## SrNiCuAu in Pm, +0.5% biaxial strain in the (100) plane
r2SCAN meta-GGA results
longest Au bond length in the first coordination shell: 3.320 Å
(100) out-of-plane strain: -0.525 %

## Ag₆Au₂Mn in P-1, no. 2, -2% uniaxial strain along [100]
DFT (PBEsol) results
longest Au bond length in the first coordination shell: 2.981 Å
average transverse strain: 0.884 %

## UAu2 in Cmmm, +2% biaxial strain in the (001) plane
DFT (PBEsol) results
longest Au bond length in the first coordination shell: 3.175 Å
(001) out-of-plane strain: -1.551 %

## Au₈InSn₂ in C2/m, no. 12, -1.5% biaxial strain in the (001) plane
DFT (PBEsol) results
longest Au bond length in the first coordination shell: 3.321 Å
(001) out-of-plane strain: 3.132 %

## Au₂Mg₃Zn in Cmmm, no. 65
r2SCAN meta-GGA results
longest Au bond length in the first coordination shell: 3.432 Å

## PdCu3Au in Cm, at 4 GPa
r2SCAN meta-GGA results
longest Au bond length in the first coordination shell: 2.734 Å
relative volume change: -2.319 %

## AuRbTe₂Zn in Cmme, no. 67, +2.4% biaxial strain in the (010) plane
HSE06 hybrid DFT results
longest Au bond length in the first coordination shell: 2.599 Å
(010) out-of-plane strain: -1.968 %

## AuRhGeS4 in Imma, -1.5% biaxial strain in the (100) plane
HSE06 hybrid DFT results
longest Au bond length in the first coordination shell: 2.443 Å
(100) out-of-plane strain: 1.318 %

## Au2InBi2 in P21/m, -0.8% biaxial strain in the (100) plane
DFT (PBEsol) results
longest Au bond length in the first coordination shell: 3.373 Å
(100) out-of-plane strain: 1.040 %

## AuCaLaSSe₂ in Cmcm, no. 63, at 8 GPa
r2SCAN meta-GGA results
longest Au bond length in the first coordination shell: 2.564 Å
relative volume change: -10.71 %

## CrAu5 in C2/m, -1% uniaxial strain along [001]
DFT (PBEsol) results
longest Au bond length in the first coordination shell: 2.907 Å
average transverse strain: 0.373 %

## Au₃BaSr in Amm2, no. 38, at 2 GPa
r2SCAN meta-GGA results
longest Au bond length in the first coordination shell: 3.420 Å
relative volume change: -4.131 %

## AgAuPd₂W₂ in Imma, no. 74
r2SCAN meta-GGA results
longest Au bond length in the first coordination shell: 2.974 Å

## AuCsTe₃U in Cmcm, no. 63, +2.4% biaxial strain in the (010) plane
DFT (PBEsol) results
longest Au bond length in the first coordination shell: 2.772 Å
(010) out-of-plane strain: -2.489 %

## Au₂Ca₅ in C2/c, no. 15, -1.2% uniaxial strain along [010]
r2SCAN meta-GGA results
longest Au bond length in the first coordination shell: 3.643 Å
average transverse strain: 0.409 %

## MnAu8Cu2 in C2/m, -1.5% biaxial strain in the (100) plane
DFT (PBEsol) results
longest Au bond length in the first coordination shell: 3.050 Å
(100) out-of-plane strain: 2.527 %

## AuIn in Pnma, no. 62, +2.4% uniaxial strain along [100]
r2SCAN meta-GGA results
longest Au bond length in the first coordination shell: 2.950 Å
average transverse strain: -1.003 %

## AuNi₈PdSn₂ in P-1, no. 2, at 5 GPa
r2SCAN meta-GGA results
longest Au bond length in the first coordination shell: 2.723 Å
relative volume change: -2.483 %

## SrAu2GeO4 in I222, -1% uniaxial strain along [010]
HSE06 hybrid DFT results
longest Au bond length in the first coordination shell: 2.056 Å
average transverse strain: 0.294 %

## Ag₃AuTi₃ in Cmmm, no. 65, -1.6% biaxial strain in the (010) plane
DFT (PBEsol) results
longest Au bond length in the first coordination shell: 3.262 Å
(010) out-of-plane strain: 2.063 %

## CrAu2 in Pnma, at 3 GPa
DFT (PBEsol) results
longest Au bond length in the first coordination shell: 2.867 Å
relative volume change: -1.888 %

## YAu2Zn5 in Immm, +0.75% biaxial strain in the (001) plane
r2SCAN meta-GGA results
longest Au bond length in the first coordination shell: 2.694 Å
(001) out-of-plane strain: -0.774 %

## Ag₂AuBa₃Mg₆Pt₃ in Fmm2, no. 42
r2SCAN meta-GGA results
longest Au bond length in the first coordination shell: 2.877 Å

## Au₂Cu in Cmcm, no. 63, -1% biaxial strain in the (001) plane
r2SCAN meta-GGA results
longest Au bond length in the first coordination shell: 3.031 Å
(001) out-of-plane strain: 1.374 %

## FeCo3Au3 in Cm, -1.5% uniaxial strain along [100]
DFT (PBEsol) results
longest Au bond length in the first coordination shell: 2.896 Å
average transverse strain: 0.621 %

## Mg8Cu5AuGe2 in C2/m, at 4 GPa
r2SCAN meta-GGA results
longest Au bond length in the first coordination shell: 2.728 Å
relative volume change: -4.734 %

## AuAg2Te2 in C2/m, +1.2% biaxial strain in the (010) plane
DFT (PBEsol) results
longest Au bond length in the first coordination shell: 2.909 Å
(010) out-of-plane strain: -0.993 %

## Al₃AuO₆ in P-1, no. 2, at 2 GPa
HSE06 hybrid DFT results
longest Au bond length in the first coordination shell: 1.976 Å
relative volume change: -1.020 %

## AuNb₄ in Fmmm, no. 69
r2SCAN meta-GGA results
longest Au bond length in the first coordination shell: 3.439 Å